First-principles data

reaction H$_2$O* → OH* + H* on Ir(211) precovered with 1.6 hfac per nm², 1.82 nm² cell, hfac: hexafluoroacetylacetonate; RPBE//rev-vdW-DF2 (remark: any barrier to entering the layer is left out); saddle-point energy with respect to the gaseous reactant 0.41 eV
amorphous In-Ga-Zn oxide (In:Ga:Zn = 1:2:1), Zn atom (bonded to 5 O at 1.97 to 2.19 Å), defect-free, quenched sample 5; LAK on r2SCAN geometries (remark: such values missed their lab check; a learned potential made the glass); C_Q(⁶⁷Zn) 14.3 MHz
NbAs (space group I41md), free-standing 0.68 nm thick (112) film, 6 atomic layers, unlike faces with the top one Nb-terminated, with 3.2 N atoms/nm² adsorbed in an ordered layer on the top face; r2SCAN (remark: magnetic here, unlike the bulk, perhaps spuriously; functionals differ widely on its moments); maximum magnetic moment per atomic site 0.63 μ_B; minimum local magnetic moment (negative if antiparallel to the largest) -0.13 μ_B; signed sum of atomic magnetic moments in the 13-atom cell 0.88 μ_B
amorphous Si3N4 with 4.3 NH2 and 4.3 NH per nm², etch step (*N)2(*NH)SiF + HF(g) + NH3(g) → (*N)2SiF2 + *NH2 + NH3(g) (HF breaking the Si-N back bond (to *NH), with NH3 as the proton's relay), at the Si that starts bonded to F at 1.61, N at 1.70, N at 1.78 and N at 1.82 Å, whose 1.70 Å bond breaks, 1.16 nm² cell; HSE06-D3(BJ)//r2SCAN+rVV10 (remark: r2SCAN+rVV10 missed its lab check on barriers; a barrierless path may exist; a higher saddle may lie on the way; its edge-sharing tetrahedra may be unusually reactive; one patch of a glass that a learned potential made; one site of one small amorphous model; other bonds change too; the saddle covers only a later part of the step; the saddle covers only part of the step; the saddle may be that of another motion; the surface is metastable, as it has a lower form); E$_a$,rev (from adsorbed products) 0.02 eV
gas-phase dissociation Ni(allyl)(hfac)⁺ (rearranged) → Ni(allyl)⁺ + hfac, hfac: hexafluoroacetylacetonato; ωB97M-V//ωB97X-D3(BJ) (remark: not checked against measurements); reaction energy for dissociation at 0 K 3.31 eV
the reaction RhCl(CO)2* → Rh(CO)2* + Cl* on Rh(111); harmonic transition-state theory on optB88-vdW//rev-vdW-DF2 (remark: the same calculation in rev-vdW-DF2 missed its lab check on barriers; a ligand is bound by another atom than usual); log10 k$_b$ (s⁻¹ per site, unit coverages) at 300 °C 9.7
amorphous Hf2Si2O5N2, reaction Hf-N + HCl → Hf-Cl + H-N of one molecule with one Hf-N bond, at one 2.01 Å bond picked for a low transition state, with the attacked Hf bonded to 3 O and 2 N, and the leaving N to 4 Hf at angles of 96°, 103° and 151° to the bond; r2SCAN+rVV10 (remark: a learned potential made the glass); calculated zone-centre energy gap of the cell prior to the molecule's arrival 3.14 eV
CdTe:As (F-43m, N_As = 4.5×10²⁰ cm⁻³, 3.12% of Te sites), periodic array of neutral dopants, at the undoped r2SCAN+rVV10 lattice; r2SCAN (remark: not checked against measurements); direction-averaged linear strain of the lattice at zero stress -0.246 %; solute lattice expansion coefficient (linear strain per solute number density) -5.45 Å^3; calculated bandgap variation arising from impurity-induced lattice strain alone 0.024 eV
bond-breaking step CH$_3$CH$_2$OH* → CH$_3$CH$_2$O* + H* on fluorine-precovered ruthenium (0001), 11.8 F nm⁻², 1.02 nm² cell; rev-vdW-DF2; d$_{TS}$(O-H), breaking bond 1.57 Å; imaginary frequency of the transition state (magnitude, rigid slab) 857 cm-1; net QTAIM charge on the adsorbate in the transition state -0.06 e; zero-point energy correction to the forward activation energy -0.23 eV
SiH3SiH2 adsorbed on Si-terminated IrSi(011) (axes b < a < c) precovered with 4.4 PF3 per nm², 1.57 nm² cell; rev-vdW-DF2 (remark: the surface itself rearranges; a bond is so stretched that an adsorbate may be little more than its pieces); minimum adsorbate–surface Si–Ir distance 2.31 Å; shortest bond between an Si atom of the adsorbate and an Si atom of the surface 2.56 Å; minimum adsorbate–surface H–Si distance 1.68 Å; longest Si-H bond length in the adsorbate 1.66 Å
CoSi$_2$ (cobalt disilicide) (space group Fm-3m, No. 225), added Pd atom, having taken the site of one Co, which it pushed off; RPBE + defect scattering theory (remark: not checked against measurements; less reliable, as a host atom has left its site); dρ_0/dc (c → 0) 11.6 μΩ cm per at.%
wurtzite AlN (space group P63mc), K on Al's site, charge +1, spin 3/2, about C3v symmetry, nucleus: Al with 4 N at 1.86 to 1.91 Å, 1.91 Å from the atom with the most spin, mean of 3 alike; HSE06 (remark: a state with opposed spins is lower; the ground state is unsure); ²⁷Al nuclear quadrupole coupling constant (NQCC) 6.92 MHz; asymmetry of the EFG tensor 0.67; atomic spin population (Voronoi partitioning) 0.001 electrons; s contribution to the site's PAW-sphere spin magnetisation -0.003 electrons; spin-up minus spin-down p occupation in the atom's PAW sphere -0.005 electrons; d contribution to the site's PAW-sphere spin magnetisation 0.004 electrons
A-type lanthana, Ir dopant on a La site (Ir$_{\mathrm{La}}$); r2SCAN with HSE06 band edges (remark: spin-orbit coupling matters here, and is left out; less sure for a partly filled d or f shell; r2SCAN misplaces the host's 4f levels; a charge may not be stable; the host's gap may be too narrow); transition level ε(3+/2+) measured from the VBM 1.63 eV; transition level ε(3+/2+) measured down from the CBM 3.66 eV; transition level ε(2+/+) measured from the VBM 1.84 eV; transition level ε(2+/+) measured down from the CBM 3.44 eV; transition level ε(+/0) measured from the VBM 1.96 eV; transition level ε(+/0) measured down from the CBM 3.32 eV
Nb-site Ga in amorphous NbN, mean over sites; RPBE on r2SCAN geometries (remark: not checked against measurements; a learned potential made the glass; some hops end in hardly any well; only 2 sites gave a value; sites were chosen for an easy hop of the host's atom); migration barrier into a neighboring Nb vacancy 0.30 eV
hexagonal gallium(III) nitride, Ta dopant on a Ga site (Ta$_{\mathrm{Ga}}$), charge +1, spin 1/2, about Cs symmetry, nucleus: N with 3 Ga at 1.97 to 1.98 Å and 1 Ta at 2.02 Å, 2.02 Å from the atom with the most spin; DD-PBE0 on HSE06 geometries; isotropic ¹⁴N hfcc -3.05 MHz; dipolar hyperfine coupling T of ¹⁴N (A∥ = A$_{iso}$ + 2T) 1.59 MHz; ¹⁴N nuclear quadrupole coupling constant -1.09 MHz; atomic spin population (Voronoi partitioning) 0.046 electrons
gas-phase dissociative ionization e⁻ + WF$_6$(thf) → WF$_5$(thf)⁺ + F + 2 e⁻, thf: tetrahydrofuran; B2GP-PLYP-D3(BJ)//ωB97X-D3(BJ) (remark: not checked against measurements); 0 K thermochemical limit for the reaction 11.29 eV